- gallium arsenide (GaAs), interstitial tungsten atom, charge state +1, total spin 1/2, approximate point group C3v: PBEsol on HSE06 geometries net spin on all the As atoms 0.28 electrons, net spin on all the Ga atoms 0.11 electrons, net spin on all the W atoms 0.61 electrons